## barium strontium beryllium arsenide BaSrBeAs₂ (Cmc2₁)
DFT-r2SCAN results
volume per atom: 29 Å³ per atom

## cesium yttrium cadmium iodide CsYCdI₆ (P312)
DFT-PBEsol results
remark: doubtful
m_h* (harmonic average over directions): 1.512 m_0

## LuSeCl (F-43m)
SevenNet-0+D3(BJ) (machine-learned potential) results
volume per atom: 24 Å³ per atom

## Ca₃As₂P (P-62m)
TM results
DOS near E_F (about ±0.4 eV): 0.075 states/eV per atom

## Ag2ZnPbS4 (I-4), -1.5% biaxial strain in the (001) plane
DFT-PBEsol results
lowest Γ-point phonon frequency excluding acoustic modes (imaginary reported as negative): 33.81 cm⁻¹

## ordered Mg₀.₇₅Zn₀.₂₅O (Pmm2), -1.5% (001) biaxial strain
DFT-PBEsol results
volume per atom: 11 Å³ per atom

## calcium tin oxide Ca₂Sn₃O₈ (C2/m)
HSE06+BSE results
refractive index at 589 nm including excitonic effects: 1.945

## La₂Rh₃Ni intermetallic (R-3m)
DFT-HSE06 results
compression modulus: 138 GPa

## LaHBr₂ (P6₃/mmc)
HSE06+D3(BJ) results
theoretical bandgap energy: 4.9 eV

## strontium lead tungsten oxide SrPbWO₆ (P312)
DFT-r2SCAN results
lattice constant a: 5.490 Å
c: 5.230 Å
ρ_calc: 6.991 g/cm3
mean NN distance: 2.027 Å

## calcium tin telluride CaSn₂Te₃ (P-3m1)
MACE-MPA-0 (machine-learned potential) results
compression modulus: 37 GPa

## AuGa₅ intermetallic (P-62m)
DFT-r2SCAN results
ρ_calc: 8.417 g/cm3
mean NN distance: 2.841 Å
lattice constant a: 5.255 Å
c: 4.500 Å
mean Ga-site bond distance (CN = 12): 2.945 Å

## cadmium cobalt sulfide CdCoS₂ (P-4m2)
rVV10 results
remark: not the ground state
magnetic moment: 0.7 μB per atom

## scandium indium fluoride Sc₂InF₇ (Cmmm)
SG4 results
remark: doubtful: it includes the strain energy of another functional's geometry
formation energy from the elements: -3.4 eV/atom

## GaIn₃P₂Sb₂ (R3m)
DFT-PBEsol results
DOS near E_F (about ±0.2 eV): 0.038 states/eV per atom
shear modulus (VRH average): 26.90 GPa
modulus of elasticity (Hill average): 69.35 GPa
single-crystal elastic constant C11: 94.95 GPa
single-crystal elastic constant C12: 36.99 GPa
single-crystal elastic constant C13: 30.67 GPa

## Sn₂WS₂Se₄ (P3m1)
DFT-HSE06 results
DOS near E_F (about ±0.2 eV): 0.169 states/eV per atom